Computed values

Formula & Space group & System & Functional & Result \\
\hline
MgCd$_{2}$HgTe$_{4}$ & Cm & - & DFT (PBEsol) & calculated energy band gap 0.70 eV \\
La$_{2}$AgZnSb$_{4}$ & P$\bar{4}$m2 & biaxially strained by -2% in the (001) plane & PET-OMAD-S (machine-learned potential) & volume per atom 24.8 Å³ per atom \\